First-principles data

Ti2ZrSe2Te4 (space group P3m1)
functional: rVV10
volume per atom: 28.1 Å³/atom